Simulation summary

At the revTPSS level, orthorhombic TiTaWAl9 (space group Fmm2, No. 42) shows a mean atomic volume of 15.2 Å³/atom.
According to DFT-PBEsol, La2IrSn4 (space group Amm2) (+2% biaxial strain in the (010) plane) has an average DOS within approximately ±0.2 eV of the Fermi level of 0.543 states/eV per atom, an energy difference ΔE with respect to the unstrained lattice of 7.174 meV/atom and a mean in-plane stress σ_∥ (positive = tensile) of 2.317 GPa.
At the MACE-MPA-0 (machine-learned potential) level, rhombohedral ScNbC2 (space group R-3m, No. 166) (remark: without LO-TO splitting) shows a highest-frequency Γ mode without LO–TO splitting of 642 1/cm.
According to DFT-PBE, monoclinic LaCuS2 (space group P21/c, No. 14) (ε_[010] = -1%, uniaxial) has an effective mass of electrons of 0.50 m₀.